First-principles data

formula & symmetry & case & theory & work function [eV] \\
\hline
IrCu3 & P4/nmm & (100) surface, 6.7 Å film & r2SCAN & 4.63 \\